Simulation summary

## amorphous-phase SiO2, θ(F) = 4.1 nm⁻², ligand transfer F* + SnCl4 → Cl* + SnFCl3, which hands Cl to a top Si atom (originally bonded to 3 O and 1 F), 1.45 nm² cell
transition-state theory on RPBE//r2SCAN+rVV10 results
remark: r2SCAN+rVV10 missed its lab check on barriers; one patch of a glass that a learned potential made; the surface is metastable, as it has a lower form
log10 of the rate of passing over the activation barrier in s⁻¹ per available site, gas reactant at 1 Torr, 150 °C: -25.1
log10 of the rate of passing over the activation barrier in s⁻¹ per available site, gas reactant at 1 Torr, 250 °C: -20.2
log10 of the rate of passing over the activation barrier in s⁻¹ per available site, gas reactant at 1 Torr, 350 °C: -16.9

## (SH + H)/Ge(100)-(2×1) (one pair on each dimer, every SH on the same side of the row), etch step (*Ge)2(*GeH)Ge(SH) + HBr(g) → (*Ge)2(*GeH)GeBr + H2S(g) (HBr replacing SH), at the Ge that starts bonded to S at 2.27, Ge at 2.45, Ge at 2.46 and Ge at 2.51 Å, whose 2.27 Å bond breaks, 1.28 nm² cell
transition-state theory on r2SCAN+rVV10 results
remark: this method missed its lab check on barriers
log₁₀[r(1 Torr, 25 °C)/s⁻¹] for reaction from the gas phase (r per free site): -3.3
log₁₀[r(1 Torr, 250 °C)/s⁻¹] for reaction from the gas phase (r per free site): -1.0
log₁₀[r(1 Torr, 600 °C)/s⁻¹] for reaction from the gas phase (r per free site): 0.3
log10 of the rate constant in s⁻¹ for reaction from the adsorbed state at 25 °C: 0.6
log10 of the rate constant in s⁻¹ for reaction from the adsorbed state at 250 °C: 5.7
log10 of the rate constant in s⁻¹ for reaction from the adsorbed state at 600 °C: 8.3

## NH2/NH-terminated β-Si3N4(0001) (6.0 NH2/nm², 6.0 NH/nm²), etch step (*N)SiF3 + CHF3(g) → *N(CHF2) + SiF4(g) (CHF3 breaking the last Si-N back bond; once the site has reacted with 2 HF), 1.50 nm² cell
transition-state theory on HSE06-D3(BJ)//r2SCAN+rVV10 with a ωB97M-V cluster correction results
remark: r2SCAN+rVV10 missed its lab check on barriers
log₁₀[r(1 Torr, 25 °C)/s⁻¹] for reaction from the gas phase (r per free site): -55.5
log₁₀[r(1 Torr, 250 °C)/s⁻¹] for reaction from the gas phase (r per free site): -31.4
log₁₀[r(1 Torr, 600 °C)/s⁻¹] for reaction from the gas phase (r per free site): -18.3
log10 of the rate constant in s⁻¹ for reaction from the adsorbed state at 25 °C: -49.7
log10 of the rate constant in s⁻¹ for reaction from the adsorbed state at 250 °C: -23.7
log10 of the rate constant in s⁻¹ for reaction from the adsorbed state at 600 °C: -9.9

## diamond(100)-(2×1), with one H on each dimer atom, etch step (*C)2(*CH)CH + H(g) → (*C)(*CH)CH2 + *C• (H• breaking the C-C back bond), 1.01 nm² cell
transition-state theory on RPBE//r2SCAN+rVV10 results
remark: r2SCAN+rVV10 missed its lab check on barriers; semilocal DFT tends to lower or remove radicals' barriers
log10 of the rate of passing over the activation barrier in s⁻¹ per available site, gas reactant at 1 Torr, 25 °C: -24.2
log10 of the rate of passing over the activation barrier in s⁻¹ per available site, gas reactant at 1 Torr, 250 °C: -11.7
log10 of the rate of passing over the activation barrier in s⁻¹ per available site, gas reactant at 1 Torr, 600 °C: -5.1